DFT results

GGA-PBEsol run on CaCu5-type Cu5La, Au dopant on a Cu site (8-fold site), 10% Au doping finished: lattice parameter c = 4.101 angstrom, average distance from the dopant site to its 8 nearest neighbors = 2.621 angstrom, per-atom volume change ΔV/V_0 = 3.317 %